DFT results

* CdZnSe2 [P3m1], -1.2% biaxial strain in the (0001) plane: Stillinger-Weber (force field) (remark: without LO-TO splitting) ω<sub>max</sub>(Γ) 322 cm-1